Computed values

Calculations on InGaPAs (112̄0) in R3m, #160 (slab thickness = 4.1 Å) with HSE06@PBE yield an electron affinity of 3.3 eV.